Simulation summary

NiPdPt2Bi4 (P2/m) by PET-OMat-S (machine-learned potential) -> energy of mixing from NiPtBi2 and PdPtBi2 in the P-3m1 structure 9.419 meV/atom